DFT results

We ran DFT-PBEsol on In2TeS2 [Cc] and found that its hole mass (harmonic mean over directions) is 0.832 m_e, its shear modulus (Hill average) is 13.33 GPa, its Young's modulus (Hill average) is 33.82 GPa, its highest zone-centre vibration of the computed cell is 328.6 cm⁻¹, its energy of mixing from In2S3 and In2Te3 in the Imm2 structure is 10.82 meV/atom and its Poisson's ratio (Hill average) is 0.268.